With HSE06 on r2SCAN geometries, we obtain for an In atom (bonded to 5 O at 2.00 to 2.65 Å) in InGaZnO$_{4}$ in a low-density amorphous state at 5.24 g/cm³ (defect-free, quenched sample 8) (remark: such values missed their lab check, which had only other elements; a learned potential made the glass) a nuclear quadrupole interaction constant C_Q(¹¹⁵In) of -366 MHz.